DFT results

orthorhombic Ca6Pd5Ag (Cmmm)
functional: SevenNet-0 (machine-learned potential)
formation energy: -0.6 eV/atom

InGa3As2Sb2 (C2), Cd substituting for Ga (site 2 of 2), 1 in 12
functional: PBEsol+D3
remark: doubtful: it includes the strain energy of another functional's geometry
substitution energy: 0.8 eV

monoclinic Ba2SrCaS4 (P2/m)
functional: HSE06
formation energy: -2.3 eV/atom

FeCo5Ni12 (Cmmm), neutral Fe-on-Co antisite (site 2 of 3), 36-atom cell
functional: r2SCAN
density of states within about 0.4 eV of the Fermi level: 0.834 states/eV per atom
spin polarisation near the Fermi level: -68.23 %
net spin moment of the cell: 42.24 μB
largest spin moment on one atom: 3.081 μB

(10-10)-oriented trigonal LaVN2 surface (P3121), 11.2 Å film
functional: PBEsol
surface energy: 1.6 J/m2

monoclinic Hf3ZrSeTe7 (Cm), two-dimensional structure, 2 layers
functional: r²SCAN+rVV10
work function: 4.9 eV

rhombohedral HfInSe2 (R3m)
functional: HSE06
calculated band gap: 0.0 eV

monoclinic CaSn2Br6 (C2/m), Sn-site Ag (Ag_{Sn}), 1 in 6
functional: vdW-DF3-opt2
remark: doubtful: it includes the strain energy of another functional's geometry
substitution energy: 1.8 eV

triclinic AuCuSn2 (P1), Sn-site Ge (Ge_{Sn}) (site 3 of 6), 1 in 12
functional: PBEsol
density of states within about 0.4 eV of the Fermi level: 0.369 states/eV per atom

SrClBr (Pm), neutral Br vacancy (3-fold site), 24-atom cell
functional: r2SCAN
mean outward shift of the defect site's first shell of neighbours: -0.054 Å
largest shift of a host atom: 0.094 Å

cubic CrRh7 (Fm-3m), neutral Cr-site vacancy (V_{Cr}), 32-atom cell, Rh-rich
functional: PET-OMat-S (machine-learned potential)
formation energy: 1.2 eV

Y2Ni2Ga (Immm), (010) surface, 10.6 Å film
functional: HSE06
remark: doubtful: it includes the strain energy of another functional's geometry
surface energy: 1.4 J/m2

(001)-oriented monoclinic Pd5AuAl6 surface (P2/m), 13.0 Å film
functional: PBEsol
work function: 4.8 eV

Ga5Al7 (C2/m), neutral Al vacancy (next to 8 Al and 4 Ga), 36-atom cell
functional: PBEsol
density of states within about 0.4 eV of the Fermi level: 0.381 states/eV per atom

tetragonal RuAl2 (I4/mmm), Ru-site Ta (Ta_{Ru}), 1 in 9
functional: HSE06
calculated gap between filled and empty levels: 0.000 eV

(010)-oriented orthorhombic VMo surface (Pmmn), 13.0 Å film
functional: HISS
remark: doubtful: it includes the strain energy of another functional's geometry
surface energy: 3.2 J/m2

(11-20)-oriented rhombohedral Sr2YSbO6 surface (R-3), 11.7 Å film
functional: HSE06
calculated smallest direct gap: 4.086 eV

(11-20)-oriented hexagonal Ru3Ir surface (P-6m2), 6.7 Å film
functional: r2SCAN
calculated band gap: 0.0 eV

Ge5Si2C (Cm), neutral Ge vacancy (site 2 of 5), 32-atom cell
functional: PBEsol
density of states within about 0.4 eV of the Fermi level: 0.193 states/eV per atom

tetragonal GaNbO4 (I-4), Nb-site Zr (Zr_{Nb}), 1 in 4
functional: PBEsol
net spin moment of the cell: 1 μB
largest spin moment on one atom: 0.165 μB

orthorhombic La3CuO6 (Cmc21), neutral O-site vacancy (V_{O}) (site 2 of 4), 40-atom cell
functional: revPBE0
calculated gap between filled and empty levels: 2.696 eV
net spin moment of the cell: 6 μB
largest spin moment on one atom: 0.954 μB

Ruddlesden-Popper Sr2TiO4 (I4/mmm), O-site H (H_{O}) (next to 1 Ti), 1 in 20
functional: r2SCAN
remark: doubtful
net spin moment of the cell: 0.111 μB
largest spin moment on one atom: 0.019 μB

(110)-oriented tetragonal CoAg3Zn4 surface (P4/mmm), 6.0 Å film
functional: r2SCAN
magnetic moment: 0.2 μB/atom

(100)-oriented monoclinic CuNiO2 surface (C2/m), 12.1 Å film
functional: PBEsol
surface energy: 0.8 J/m2